{"formula": "cristobalite-like GeSe2", "sg": "I-42d", "case": "neutral germanium vacancy (VGe), Ge-rich", "xc": "r2SCAN+rVV10", "formation enthalpy [eV]": 2.67}
{"formula": "ZnAlSbTe", "sg": "R3m", "case": "Sb vacancy", "xc": "r2SCAN+rVV10 with HSE06 band edges", "remark": "further charges may be stable", "(3+/+) CTL above the VBM [eV]": 0.01, "(3+/+) CTL below the CBM [eV]": 2.04, "(+/0) CTL above the VBM [eV]": 0.67, "(+/0) CTL below the CBM [eV]": 1.38, "(0/-) CTL above the VBM [eV]": 0.77, "(0/-) CTL below the CBM [eV]": 1.28}
{"formula": "CoC4N2H4Cl2", "sg": "Cmmm", "case": "(021) surface, ending in 2 H over C2Cl, from the bulk band edges", "xc": "r2SCAN+rVV10", "E_vac − E_CBM [eV]": 4.50}
{"formula": "wurtzite ZnO", "sg": "P63mc", "case": "sodium substituting for zinc complexed with a zinc vacancy (NaZn–VZn)", "xc": "r2SCAN", "remark": "the host may rearrange around Na_Zn–v_Zn(0); a level of Na_Zn may be missing", "binding energy of the complex for Na_Zn′ + V_Zn^• -> (Na_Zn–V_Zn)^× (energy released on pairing) [eV]": 0.30}
{"formula": "Ca2Sb2S5", "sg": "P21/c", "case": "antimony self-interstitial (Sb_i)", "xc": "HSE06", "remark": "further charges may be stable", "(0/-) CTL above the VBM [eV]": 1.81, "(0/-) CTL below the CBM [eV]": 0.34}
{"formula": "La2BiCuS5", "sg": "Pnma", "case": "(100) facet, top layer S, then Bi, from the bulk band edges", "xc": "r2SCAN", "IP [eV]": 5.12}
{"formula": "SbO2F", "sg": "Cc", "case": "oxygen vacancy (VO), site 4a at 0.07 0.08 0.75, in equilibrium with the phases into which the crystal would decompose", "xc": "r2SCAN with HSE06 band edges", "remark": "further charges may be stable", "energy of formation for net charge +2 with the electron chemical potential at the VBM [eV]": -1.75, "energy of formation for net charge +1 with the electron chemical potential at the VBM [eV]": 0.58, "energy of formation for net charge 0 with the electron chemical potential at the VBM [eV]": 2.43, "energy of formation for net charge -1 with the electron chemical potential at the VBM [eV]": 5.85, "energy of formation for net charge -2 with the electron chemical potential at the VBM [eV]": 9.57}
{"formula": "alpha-Al2O3", "sg": "R-3c", "case": "C on Al's site", "xc": "HSE06", "zero-phonon line energy E_ZPL for capture of a hole by the defect with charge 0 [eV]": 4.68, "relaxation energy for hole capture in charge state 0 [eV]": 2.16, "average phonon energy for hole capture in charge state 0 [meV]": 93, "S (Huang–Rhys, lower bound) for h⁺ capture at q = 0": 23.2, "classical barrier for nonradiative hole capture in charge state 0 [eV]": 0.73, "peak emission energy Eem for hole capture at charge 0 (if radiative) [eV]": 2.52}
{"formula": "double perovskite Sr2CaWO6", "sg": "P21/c", "case": "neutral calcium vacancy (VCa), Ca-rich", "xc": "r2SCAN", "formation enthalpy [eV]": 9.44}
{"formula": "Gd3Co2Ge4", "sg": "C2/m", "case": "(100) facet, top layer half a plane of Gd, then Ge", "xc": "r2SCAN", "directionally averaged tensile surface stress [N/m]": 1.2}
{"formula": "Mg2SiO4", "sg": "Cmc21", "case": "magnesium vacancy (VMg), site 4a at 0 0.36 0.17", "xc": "r2SCAN with HSE06 band edges", "(-/2-) CTL above the VBM [eV]": 2.02, "(-/2-) CTL below the CBM [eV]": 4.72}
{"formula": "wurtzite AlN", "sg": "P63mc", "case": "carbon substituting for nitrogen complexed with a hydrogen interstitial defect (C_N–H_i)", "xc": "r2SCAN", "(+/0) CTL above the VBM [eV]": 0.08, "(0/2-) CTL above the VBM [eV]": 3.89}
{"formula": "HfO2", "sg": "Pca21", "case": "interstitial copper diffusion, polar orthorhombic, q = +2, unpaired electrons: 1", "xc": "HSE06", "E_mig along [0 0 1] [eV]": 2.00}
{"formula": "In0.883Ga0.117N", "sg": "P63mc", "case": "random alloy", "xc": "r2SCAN", "ΔEf [eV/atom]": -0.15}
{"formula": "Yb2MgS4", "sg": "Fd-3m", "case": "(111) facet, top layer half a plane of Yb, then Mg", "xc": "r2SCAN", "vacuum work function [eV]": 4.92}
{"formula": "α-FeP4", "case": "self-trapped electron polaron", "xc": "r2SCAN", "remark": "no self-trapped carrier was found", "self-trapping energy [eV]": 0.00}
{"formula": "anatase TiO2", "sg": "I41/amd", "case": "N on O's site next to N on O's site", "xc": "HSE06", "remark": "a level of N_O–N_O may be missing", "metastable (5+/4+) CTL above the VBM [eV]": 0.38, "metastable (5+/4+) CTL below the CBM [eV]": 3.27, "metastable (4+/3+) CTL above the VBM [eV]": 2.83, "metastable (4+/3+) CTL below the CBM [eV]": 0.82, "metastable (3+/2+) CTL above the VBM [eV]": 2.17, "metastable (3+/2+) CTL below the CBM [eV]": 1.48}
{"formula": "D88 Zr5Si3", "case": "isolated Ag solute atom", "xc": "r2SCAN", "remark": "it replaces Si", "ΔH_sol at saturation [eV]": 0.88, "solute-induced volume change [Å³ per solute atom]": 5.2}
{"formula": "Hf4CN3", "sg": "Pm-3m", "case": "(210) facet, top layer half a plane of Hf2N2, then Hf2CN", "xc": "r2SCAN", "vacuum work function [eV]": 2.76}
{"formula": "beta-Si3N4", "case": "sulfur substituting for nitrogen (SN), site 2c at 1/3 2/3 0.25", "xc": "r2SCAN with HSE06 band edges", "(+/-) CTL above the VBM [eV]": 3.95, "(+/-) CTL below the CBM [eV]": 1.82}
{"formula": "C13H14Cl2N2Zn", "sg": "P21/m", "case": "(100) facet, top layer Cl (out of C2Cl), then Cl, ZnH2, 2 H, C2H2, N2H2, 2 C (out of C2Cl) and 2 H", "xc": "r2SCAN+rVV10", "Δz of surface Cl (positive away from the slab center) [Å]": 0.06}
{"formula": "MgSc2S4", "sg": "Fd-3m", "case": "cobalt substituting for magnesium (CoMg), in the growth that favours it most", "xc": "r2SCAN with HSE06 band edges", "formation energy (EF = Eg/2) [eV]": 0.22}
{"formula": "wolframite-type InVO4", "sg": "P2/c", "case": "vanadium vacancy (Vac_V)", "xc": "r2SCAN with HSE06 band edges", "remark": "further charges may be stable", "unpaired-electron count n_unp at a net charge of +3": 2, "unpaired-electron count n_unp at a net charge of +2": 1, "unpaired-electron count n_unp at a net charge of +1": 0.00, "unpaired-electron count n_unp at a net charge of 0": 1, "unpaired-electron count n_unp at a net charge of -1": 0.00, "unpaired-electron count n_unp at a net charge of -5": 0.00}
{"formula": "Ba4TiSb4", "sg": "P42/nmc", "case": "Nb on Ti's site", "xc": "r2SCAN+rVV10 with HSE06 band edges", "PL FWHM (300 K, hole capture, initial charge 0) [eV]": 0.23}